cubic gadolinium pyrogermanate by r²SCAN -> energy of formation -2.77 eV per atom
tetragonal SrLaAlGeO6 [P4/nmm, no. 129] by r²SCAN -> energy of formation -3.05 eV per atom
hexagonal NbSi2P4 [P63/mmc, no. 194] by r²SCAN -> energy of formation -0.39 eV per atom
tetragonal LiZr3Pd2N [P4/mmm, no. 123] by r²SCAN -> energy of formation -0.92 eV per atom
Ti9Pt2C8 [R-3m] by r²SCAN -> energy of formation -0.94 eV per atom
monoclinic WSi2O6 [C2/c, no. 15] by r²SCAN+U -> energy of formation -2.67 eV per atom
tetragonal Al3SbP2 [P-4m2, no. 115] by r²SCAN+rVV10 -> energy of formation -0.50 eV per atom
NH4Mo6S12·3NH3 [Pc] by r²SCAN+rVV10 -> energy of formation -0.67 eV per atom
PbPa2O6 [P-31m] by r²SCANh -> energy of formation -3.22 eV per atom
rhombohedral Ba2Co7As24 [R-3, no. 148] by LDA -> energy of formation -0.41 eV per atom
cubic Pr32RuBi15Sb15Te [Pm-3m, no. 221] by r²SCAN+rVV10 -> energy of formation -1.28 eV per atom
monoclinic MgAl2SnP4 [Pc, no. 7] by r²SCAN -> energy of formation -0.57 eV per atom